Simulation summary

When the (100) surface of CsRbBr2F2 in I4mm (8.3 Å film) is calculated with HISS, the ionisation energy is 6.0 eV. We ran DFT (LDA) on a two-dimensional crystal of F1 Ir1 S1 in P3m1 (layer count 1) (remark: doubtful) and found that its ionisation energy is 5.7 eV. When a (001)-cut slab of K1 Na1 Se2 Zn1 (~8 Å thick, indexed on the ordered crystal's axes, outermost Se replaced by Te) is calculated with rMS-RPBEl, the ionisation energy is 4.7 eV. We ran DFT (r2SCAN) on Pb2 S3 Sn1(010) surface in Imm2 (8.8 Å thin film) and found that its ionisation energy is 3.8 eV. When a two-dimensional crystal of As1 Ga1 Si1 Te1 in P3m1 (layer count 1) is calculated with vdW-DF-C09 (remark: doubtful), the ionisation energy is 5.3 eV. We ran DFT-PBEsol on Ga1 Li1 O2(110) surface in I-42d (4.7 Å thin film) and found that its ionisation energy is 5.9 eV. We ran r²SCAN+rVV10 on a two-dimensional crystal of Ca1 S5 Sn2 in Pmmn (2 monolayers) and found that its ionisation energy is 6.6 eV. When the (100) surface of ZnO in I4/m (8.2 Å film) is calculated with hybrid DFT (HSE06), the ionisation energy is 6.5 eV. In experiments on ZnO (P63mc), the ionisation energy is 8 eV (approximate). When a (100)-cut slab of Al2 B1 P3 (~7 Å thick, indexed on the ordered crystal's axes, outermost P replaced by N) is calculated with DFT (r2SCAN), the ionisation energy is 4.9 eV. When the (100) surface of Cs2TeCl4Br2 in I4/mmm (3.8 Å film) is calculated with DFT (r2SCAN), the ionisation energy is 6.5 eV. We ran DFT (r2SCAN) on ordered In0.2Ga0.8P0.8Sb0.2(100) surface in Imm2 (4.0 Å thin film) and found that its ionisation energy is 5.6 eV. When F1 Se1 Tl3(010) surface in P21/m (8.5 Å thin film) is calculated with AM05, the ionisation energy is 4.1 eV. We ran DFT-PBEsol on ordered CdS0.6Te0.4(100) surface in Imm2 (6.5 Å thin film) and found that its ionisation energy is 5.6 eV. When N2 Sc1 Y1(001) surface in I41/amd (11.6 Å thin film) is calculated with MS2, the ionisation energy is 3.3 eV. When a two-dimensional crystal of As1 P1 in P21/m (4 monolayers) is calculated with rVV10, the ionisation energy is 4.8 eV. When Ba4 Bi2 S1(010) surface in C2/m (9.6 Å thin film) is calculated with DFT-PBEsol, the ionisation energy is 2.2 eV. When α-cristobalite GeO2(100) surface (10.0 Å thin film) is calculated with PBEsol+D3(BJ), the ionisation energy is 8.0 eV. When the (11-20) surface of MgHgBeS3 in P3m1 (3.9 Å film) is calculated with HSE06@PBE, the ionisation energy is 6.6 eV. We ran hybrid DFT (HSE06) on the (110) surface of PbZrF6 in Cmme (12.5 Å film) and found that its ionisation energy is 9.5 eV. When ordered In0.6Ga0.4As0.2Sb0.8(010) surface in Cm (6.7 Å thin film) is calculated with DFT-PBEsol, the ionisation energy is 4.7 eV. We ran DFT (LDA) on Ga1 Se2 Tl1(100) surface in I4/mcm (4.0 Å thin film) and found that its ionisation energy is 5.8 eV. When a two-dimensional crystal of Bi1 Sb3 Se4 Te2 in Cm (3 monolayers) is calculated with r²SCAN+D3(BJ)-ATM (remark: doubtful), the ionisation energy is 5.5 eV. We ran HISS on Al1 H6 Li1 Rb2(110) surface in Fm-3m (11.3 Å thin film) and found that its ionisation energy is 5.3 eV. We ran hybrid DFT (HSE06) on the (010) surface of Cs2SrZn2S4 in C2/m (8.1 Å film) and found that its ionisation energy is 4.7 eV.